First-principles data

When ZrCl4 adsorbed on a full inhibitor layer of butanethiol (bound by BuSH → C4H9S* + ½ H2; 6.1 per nm²), less one molecule per cell, on clean W(110) surface (surface cell area 1.48 nm², p = 10 Pa) is calculated with transition-state theory on optB88-vdW//r2SCAN+rVV10 (remark: not checked against measurements; it binds more strongly between the inhibitors; rates may be too high at low temperature; the reference layer relaxed to a lower form; with estimated vibrations), the log10 of the equilibrium fractional coverage of the molecular (non-dissociated) precursor state at 250 °C, ignoring its reactions is -7.2.
When WCl5 adsorbed on TiN(111), with a full layer of O in the places of the next N, and H on one O in three (0.93 nm² cell, gas at 10 Pa) is calculated with transition-state theory on optB88-vdW//r2SCAN+rVV10 (remark: not checked against measurements; crowded by its periodic images; includes a surface proton's move; the adsorbed molecule is an ion), the log10 of the equilibrium fractional coverage of the molecular (non-dissociated) precursor state at 250 °C, ignoring its reactions is -0.8.